{"compound": "the aqueous cleavage of the Si-N bond of Si(NHSiH3)2(NH2)-NH2 (a cluster model of silicon nitride) by H2PO4⁻", "system": "3 further explicit waters, etchant at 1 mol/L, an alternative to the lowest path found, associative path", "method": "ωB97M-V/SMD//B3LYP-D4", "remark": "this method missed its lab check; ωB97M-V's Si-N barriers are far below those from measured etch rates", "ΔG‡ at 25 °C (maximum rise in G from the reactants or any prior minimum) [kJ mol⁻¹]": 33.5}
{"compound": "gaseous Ge(O)Me", "system": "name: methyloxogermanium", "method": "binary-encounter-Bethe (BEB) theory on G0W0 levels//ωB97X-D3(BJ)", "remark": "not checked against measurements", "total electron impact ionisation cross-section at 70 eV [Å²]": 8.41, "total electron impact ionisation cross-section at 100 eV [Å²]": 8.15, "total electron impact ionisation cross-section at 200 eV [Å²]": 6.44, "total electron impact ionisation cross-section at 500 eV [Å²]": 3.76, "total electron impact ionisation cross-section at 1000 eV [Å²]": 2.28}
{"compound": "Mo(NH2)I4* dissociation to Mo(NH2)I3* and I* on the Mo/N termination of β-Mo2N(001)", "method": "harmonic transition-state theory on r2SCAN+rVV10//rev-vdW-DF2", "remark": "the same calculation in rev-vdW-DF2 missed its lab check on barriers; the program warned about an electronic state; close to its periodic image, so may depend on the cell's size; may include the slab's own magnetism; no saddle, as the path falls straight to the products", "base-10 logarithm of the per-site reverse rate constant in s⁻¹ at 300 °C and unit coverages": 1.1}
{"compound": "Si-Si + N complex at a regular bond near the SiO2/Si(001) interface", "system": "within non-crystalline SiO2, 0.2 Å from interface no. 2", "method": "HSE06 hybrid DFT", "remark": "one site in one model; the defect moves or rebonds away from this site; not checked against measurements", "nitrogen binding energy referenced to the free atom for a Fermi level at the silicon valence band edge (positive when bound) [eV]": 5.66, "N detachment energy to a free atom (electron chemical potential at Si midgap, positive if bound) [eV]": 5.09}
{"compound": "the reaction Al(N(CH3)2)(iPr-amd)* → Al(iPr-amd)* + N(CH3)2* on Al-terminated NiAl(100)", "system": "iPr-amd: N,N'-diisopropylacetamidinate", "method": "r2SCAN+rVV10//rev-vdW-DF2", "remark": "the same calculation in rev-vdW-DF2 missed its lab check", "activation energy from the adsorbed reactant [eV]": 0.98}
{"compound": "adsorbate-free RuAl(110)", "system": "ordered monolayer of the thiol C11H25NS (R-SH → RS* + ½ H2, R = 11-aminoundecyl), surface density 5.32 molecules per nm², 2 in each cell", "method": "r2SCAN+rVV10 on rev-vdW-DF2 geometries", "remark": "this kind of calculation missed its lab check; r2SCAN+rVV10's magnetism here may be an artefact; such changes were mostly too negative", "change in work function after coating (Δφ) [eV]": -0.78}
{"compound": "hydroxylated (101) face of α-cristobalite SiO2 with 4.9 OH nm⁻² present as single silanols", "system": "band of the symmetric C-H stretch of CH3 bonded to Si (3 modes per cell) at the reacting site before the step O-SiMe3* + GaMe3 → O-GaMe2* + SiMe4 (earlier: SiMe3(NMe2) binds at O-H and loses NMe2 as HNMe2), slab model with a cell area of 1.6 nm²", "method": "rev-vdW-DF2", "avg. bond length (stretching bonds) [Å]": 1.103}
{"compound": "Pt2Si (platinum silicide)", "space_group": "I4/mmm", "system": "under (010)[100] shear, all other stress components relaxed", "method": "RPBE", "shear component of the Cauchy stress at an imposed shear strain of 1.4% [GPa]": 2.11, "shear component of the Cauchy stress at an imposed shear strain of 2.4% [GPa]": 3.71, "shear component of the Cauchy stress at an imposed shear strain of 3% [GPa]": 4.50, "shear component of the Cauchy stress at an imposed shear strain of 3.5% [GPa]": 5.22, "shear component of the Cauchy stress at an imposed shear strain of 3.9% [GPa]": 5.64}